Simulation summary

Calculations on Sc4ZrN5 [Immm] with DFT (r2SCAN) yield an electron–phonon coupling constant times mean square phonon energy of 749 meV² and a r2SCAN logarithmically averaged phonon energy ħω_log of 45.8 meV.
With DFT (r2SCAN), we obtain for the (10-1) facet of Ti4TaOs [C2/m] a work function Φ of 3.4 eV.
With r²SCAN+rVV10, we obtain for the (112) facet of SrZnBi2 [I4/mmm] a γ_surf of 0.7 J/m^2.
With r²SCANh, of the electrons alone, at long wavelengths, we obtain for inverse spinel Zn2SnO4 [Imma] an optical anisotropy Δn of 0.067 and a refraction index of 1.960. Experiment gives Zn2SnO4 (Fd-3m) a refractive index of 2.
Calculations on Sc3SbTe3 [I4132] with r²SCAN+rVV10 yield a formation energy from the elements of -1.3 eV/atom.
With DFT (r2SCAN), we obtain for Ag2GeTe2Se [Cmc21] a compression modulus of 45 GPa.
Calculations on In2HfS3 [P21/m] with hybrid DFT (HSE06) yield a formation energy from the elements of -1.1 eV/atom.
With DFT (r2SCAN), we obtain for the (11-20) surface of ZrFe3Si2 [P6/mmm] a work function Φ of 4.1 eV.
With harmonic phonons in HSE06 (as a correction to r²SCAN's), we obtain for BaGa2B2O7 [Cmcm] an average vibrational frequency calculated with the HSE06 hybrid functional of 496 1/cm, a HSE06 zero-point energy of 92.3 meV per atom, a HSE06 frequency of the lowest cell-doubling zone-boundary mode (imaginary modes shown as negative) of 39 1/cm, a HSE06 maximum phonon frequency ω_max of 1460 1/cm, a per-axis RMS thermal displacement of O atoms at 0 K from HSE06 of 0.0595 Å and an average O force constant calculated with the HSE06 hybrid functional of 342 N/m.
Calculations on BaSe2S [P21] (temperature: 300) with derived from AMSET without the carriers' screening of phonons (r²SCAN's bands fitted to HSE06's, with spin-orbit coupling), and from the phonons' Boltzmann equation (r²SCAN+rVV10) yield a ZT_max (n-type, T = 600 K, κph scaled from 300 K) of 0.288.
Calculations on Pd4Si [Cmmm] with DFT (r2SCAN) yield a compression modulus of 175 GPa. Measurements on Pd4Si (amorphous) find a bulk modulus of 182 GPa (293 K).
With DFT (r2SCAN), we obtain for jeppeite (K2Ti6O13) a compression modulus of 128 GPa.
Calculations on calcite-type VBO3 with r²SCAN+U yield a crystal density of 4.05 g/cc and an energy above the convex hull of competing phases of -41 meV per atom.
With derived from AMSET without the carriers' screening of phonons (r²SCAN's bands fitted to HSE06's, with spin-orbit coupling), and from the phonons' Boltzmann equation (r²SCAN+U), we obtain for W3TeO12 [P1] a ZT_max (n-type, T = 900 K, κph scaled from 300 K) of 0.070.
Calculations on calcite-type CrBO3 with DFT (r2SCAN) yield a formation energy from the elements of -2.5 eV/atom.
With strained cells' levels (r²SCAN, without spin-orbit coupling), we obtain for CsPN2 [Cmce] (temperature: 600, bands: hse06, carriers: holes, doping: 19) a deformation potential E_def of the valence band of 1.5 eV.
Calculations on Li2CeP2 [P-3m1] with r²SCAN+rVV10 yield a formation energy from the elements of -1.1 eV/atom.
Calculations on CaB2C2 [I4/mcm] with Boltzmann equation in r²SCAN yield a relative coherence contribution to the lattice thermal conductivity at 300 K (BTE, r2SCAN) of 1.10 %, a lattice thermal conductivity anisotropy ratio κ_max/κ_min at 300 K (BTE, r2SCAN) of 3.10, a r2SCAN BTE phonon thermal conductivity κph in the direction of poorest heat conduction at 300 K of 14.39 W m-1 K-1, a mean relative spectral width of the phonon modes at 300 K from Boltzmann transport theory at the r²SCAN level of 0.52 %, a BTE-calculated mean phonon thermal conductivity κph at 300 K using the r²SCAN functional of 34.58 W m-1 K-1 and an average lattice thermal conductivity at 300 K for a grain size of 20 nm (r2SCAN) of 14.6 W m-1 K-1.
With r²SCAN+rVV10, we obtain for Te2SO7 [Pmn21] a modulus of rigidity of 22 GPa and a modulus of elasticity in tension of 56 GPa.
Calculations on Zr2Ti2C3 [C2/m] with linear response in r²SCAN yield a λ of 0.28.
With G0W0@r²SCAN, before the exciton, we obtain for ScGaN2 [Pmc21] a one-shot GW bandgap before subtracting the exciton binding energy of 3.74 eV.
With DFT (r2SCAN), we obtain for the (101) facet of BiInTe [Pnma] a γ_surf of 0.4 J/m^2.
With hybrid DFT (HSE06), we obtain for Mg2SbN3 [C2/m] a magnetization M of 0.0 Bohr magnetons per atom.
With r²SCAN, for the best-conducting or the mean polarisation, we obtain for Rb2PtSb [Cmcm] (remark: above a zero of ε1 at 0.87 eV that is too damped to count) an energy of the first plasmon for the polarisation of highest conductivity or averaged over polarisations of 9.86 eV.